Computed values

At the HSE06 level, interstitial O in a stack of orthorhombic Hf0.5Zr0.5O2 between TiN(111) electrodes (1.4 Å from the outermost electrode layer at interface 1, areal density 6.3×10¹³ cm⁻²) (remark: one site in one model; run without spin; not checked against measurements) shows a formation energy at the electrode's Fermi level (against O2 molecules) of -5.46 eV. At the HSE06 level, an O vacancy in a stack of monoclinic HfO2(001) between TaN(001) electrodes (8.9 Å from the electrode's outer plane at interface 2, in the monoclinic HfO2, at a site bonded to 3 Hf, 7.5×10¹³ per cm²) (remark: one site in one model; not checked against measurements) shows a formation energy at the electrode's Fermi level (against O2 molecules) of 6.49 eV, a scavenging energy to move this site's O into the electrode (negative if favourable) (between the electrode's inner atoms) of 4.43 eV, a scavenging energy to move this site's O into the electrode (negative if favourable) (in a vacancy of N that the electrode already has) of 4.02 eV and an energy to move this site's O to the nearer interface (negative if favourable) of 0.82 eV. According to HSE06, H_i in an m-HfO$_{2}$(010) stack between TiN(001) electrodes with 7.5 O/nm² in excess (in monoclinic HfO$_{2}$, 10.9 Å from the outermost electrode plane at interface 1, 9.4×10¹³ cm⁻²) (remark: one site in one model; only one void was searched; not checked against measurements) has a formation energy at the electrode's Fermi level (against H2 molecules) of 0.95 eV. According to r²SCAN, an O vacancy in a stack of amorphous HfO2 between Pt(111) electrodes (5.2 Å from the electrode's outer plane at interface 2, in the amorphous HfO2, at a site bonded to 4 Hf, 9.9×10¹³ per cm²) (remark: one site in one model; a lone defect's would differ; not checked against measurements) has a formation energy at the electrode's Fermi level (against O2 molecules) of 1.82 eV, a scavenging energy to move this site's O into the electrode (negative if favourable) (between the electrode's inner atoms) of 2.84 eV and an energy to move this site's O to the nearer interface (negative if favourable) of 0.27 eV. According to r²SCAN, substitutional C on the O site in the W(001)/orthorhombic Hf$_{0.5}$Zr$_{0.5}$O$_{2}$/W(001) stack (electrode termination layer at interface 1, bonded to 2 Hf and 1 W atoms, sheet density 7.5×10¹³/cm²) (remark: one site in one model; the defect moves or rebonds away from this site; not checked against measurements) has a formation energy at the electrode's Fermi level (against graphite and O2 molecules) of 4.00 eV. According to LAK, N on O's site in a stack of amorphous Al2O3 between W(110) electrodes with 6.2 more O per nm² (1.2 Å from the electrode's outer plane at interface 1, at a site bonded to 1 Al + 3 W, 8.8×10¹³ per cm²) (remark: one site in one model; not checked against measurements) has a formation energy at the electrode's Fermi level (against N2 molecules and O2 molecules) of 2.15 eV. According to r²SCAN, oxygen interstitial in an molybdenum(110)/amorphous Al$_{2}$O$_{3}$/molybdenum(110) stack (2.1 Å from the outermost electrode layer at interface 1, areal density 8.9×10¹³ cm⁻²) (remark: one site in one model; not checked against measurements) has a formation energy at the electrode's Fermi level (against O2 molecules) of -4.52 eV. At the HSE06 level, oxygen interstitial in an platinum(111)/amorphous SiO$_{2}$/platinum(111) stack (1.0 Å from the outermost electrode layer at interface 2, areal density 9.9×10¹³ cm⁻²) (remark: one site in one model; its own relaxation would lower it; run without spin; not checked against measurements) shows a formation energy at the electrode's Fermi level (against O2 molecules) of -1.13 eV. According to PBEsol, interstitial F in a stack of amorphous HfO2 between Ti3AlC(001) electrodes (1.7 Å from the electrode's outer plane at interface 1, 7.2×10¹³ per cm²) (remark: one site in one model; not checked against measurements) has a formation energy at the electrode's Fermi level (against F2 molecules) of -4.16 eV. According to LAK, O on N's site in a stack of monoclinic ZrO2(010) between TiN(001) electrodes with 5.5 more O per nm² (electrode termination layer at interface 1, number of Ti neighbours = 5, sheet density 9.2×10¹³/cm²) (remark: one site in one model; not checked against measurements) has a formation energy at the electrode's Fermi level (against O2 molecules and N2 molecules) of -2.56 eV. According to r²SCAN, interstitial O in a stack of amorphous SiO$_{2}$ between W(110) electrodes with 1.8 more O per nm² (1.2 Å from the outermost electrode layer at interface 1, areal density 8.8×10¹³ cm⁻²) (remark: one site in one model; not checked against measurements) has a formation energy at the electrode's Fermi level (against O2 molecules) of -4.24 eV. At the LAK level, an O vacancy in a stack of amorphous Al2O3 between Ru(0001) electrodes (9.4 Å from the electrode's outer plane at interface 1, in the amorphous Al2O3, at a site bonded to 4 Al, 10.5×10¹³ per cm²) (remark: one site in one model; includes a wider rearrangement of the stack; a lone defect's would differ; far spins add noise; not checked against measurements) shows a formation energy at the electrode's Fermi level (against O2 molecules) of 3.91 eV, a scavenging energy to move this site's O into the electrode (negative if favourable) (between the electrode's inner atoms) of 4.93 eV and an energy to move this site's O to the nearer interface (negative if favourable) of 0.92 eV. According to LAK, an extra O atom at an interstitial site in a stack of amorphous Al$_{2}$O$_{3}$ between TiN(001) electrodes (1.9 Å from the outermost electrode layer at interface 1, areal density 8.6×10¹³ cm⁻²) (remark: one site in one model; the defect moves or rebonds away from this site; includes a wider rearrangement of the stack; not checked against measurements) has a formation energy at the electrode's Fermi level (against O2 molecules) of -5.16 eV. At the r²SCAN level, an oxygen vacancy in an O-excess (5.6 nm⁻²) stack of monoclinic HfO$_{2}$(010) between Mo(110) electrodes (N = 9.4×10¹³ cm⁻², m-HfO$_{2}$ site coordinated to 3 Hf, 7.3 Å from the electrode's outermost plane at interface 2) (remark: one site in one model; not checked against measurements) shows a formation energy at the electrode's Fermi level (against O2 molecules) of 6.82 eV, a scavenging energy to move this site's O into the electrode (negative if favourable) (between the electrode's inner atoms) of 5.97 eV and an energy to move this site's O to the nearer interface (negative if favourable) of 2.84 eV. According to HSE06, Al on Si's site in a stack of amorphous SiO2 between TaN(001) electrodes with 4.0 more O per nm² (9.5 Å from the electrode's outer plane at interface 1, in the amorphous SiO2, at a site bonded to 4 O, 8.0×10¹³ per cm²) (remark: one site in one model; includes another atom's leaving its site; includes a wider rearrangement of the stack; a lone defect's would differ; a hybrid's energy for a metal is a doubtful reference; not checked against measurements) has a formation energy at the electrode's Fermi level (against fcc Al and Si) of 0.11 eV. At the LAK level, interstitial F in a stack of amorphous SiO2 between TiN(001) electrodes with 1.7 more O per nm² (2.0 Å from the electrode's outer plane at interface 1, 8.6×10¹³ per cm²) (remark: one site in one model; not checked against measurements) shows a formation energy at the electrode's Fermi level (against F2 molecules) of -4.81 eV. According to LAK, Si on Hf's site in a stack of amorphous HfO2 between W(110) electrodes with 6.2 more O per nm² (3.2 Å from the electrode's outer plane at interface 1, in the amorphous HfO2, at a site bonded to 7 O, 8.8×10¹³ per cm²) (remark: one site in one model; includes a wider rearrangement of the stack; not checked against measurements) has a formation energy at the electrode's Fermi level (against Si and hcp Hf) of 3.26 eV. At the r²SCAN level, F on O's site in a stack of monoclinic HfO$_{2}$(001) between TaC(001) electrodes (N = 7.5×10¹³ cm⁻², m-HfO$_{2}$ site coordinated to 3 Hf, 8.9 Å from the electrode's outermost plane at interface 1) (remark: one site in one model; not checked against measurements) shows a formation energy at the electrode's Fermi level (against F2 molecules and O2 molecules) of 1.07 eV. According to HSE06, an O vacancy in an Mo(110)–a-SiO$_{2}$–Mo(110) sandwich containing 1.8 surplus O atoms per nm² (in amorphous SiO$_{2}$, 3.6 Å from the outermost electrode layer at interface 1, site with 2 Si nearest neighbours, areal density 8.9×10¹³ cm⁻²) (remark: one site in one model; includes a wider rearrangement of the stack; not checked against measurements) has a formation energy at the electrode's Fermi level (against O2 molecules) of 5.88 eV, a scavenging energy to move this site's O into the electrode (negative if favourable) (between the electrode's inner atoms) of 5.27 eV and an energy to move this site's O to the nearer interface (negative if favourable) of 1.91 eV. At the LAK level, oxygen vacancy in Ru(0001)/a-HfO$_{2}$/Ru(0001) stack (in amorphous HfO$_{2}$, 7.5 Å from the outermost electrode layer at interface 1, site with 3 Hf nearest neighbours, areal density 10.5×10¹³ cm⁻²) (remark: one site in one model; the defect moves or rebonds away from this site; includes a wider rearrangement of the stack; a lone defect's would differ; far spins add noise; not checked against measurements) shows a formation energy at the electrode's Fermi level (against O2 molecules) of 3.38 eV, a scavenging energy to move this site's O into the electrode (negative if favourable) (between the electrode's inner atoms) of 4.47 eV and an energy to move this site's O to the nearer interface (negative if favourable) of -0.09 eV. At the r²SCAN level, substitutional Cl_O in the a-SiO$_{2}$-based stack between Ru(0001) electrodes, O excess 1.1 nm⁻² (interface #1, 2.1 Å from the electrode's outermost atomic layer, first shell of 1 Ru and 1 Si, 10.5×10¹³/cm²) (remark: one site in one model; the defect moves or rebonds away from this site; not checked against measurements) shows a formation energy at the electrode's Fermi level (against Cl2 molecules and O2 molecules) of 1.20 eV.